Crystal & Symmetry & Case & Method & Closest antimony–selenium distance, charge state 0 [Å] & Δr(Sb) from the lattice site, q = 0 [Å] & Closest antimony–zinc distance, charge state -1 [Å] & Δr(Sb) from the lattice site, q = -1 [Å] \\
\hline
ordered Mg0.25Zn0.75Se & P-43m & Sb incorporated on the Mg sublattice, ordered alloy & HSE06 & 2.73 & 0.76 & 2.61 & 0.75 \\